Simulation summary

crystal  space group  system  method  remark  vacuum work function [eV]
Fe4CoSi (101)  #123  thickness t = 10.6 Å  HISS  -  3.7
BaAgSi (001)  #198  thickness t = 10.2 Å  TASK  -  2.9
Ti6CoCu5 (010)  #35  thickness t = 19.4 Å  optPBE-vdW  -  4.4
Ba2Sr6Ca (100)  #12  thickness t = 12.6 Å  r2SCAN+SOC  -  2.5
ordered Hf0.4Zr0.6C (100)  #12  thickness t = 19.0 Å  HISS  -  3.6
In8Se  -  (100) film, about 11 Å thick, with Fe for the outermost In  r²SCAN  doubtful  4.3
TlCoCl3  P63/mmc  (10-10) surface, 5.9 Å film  GGA-PBEsol  -  5.1
Ti3Sn2N5 (100)  #12  thickness t = 20.0 Å  BEEF-vdW  -  3.9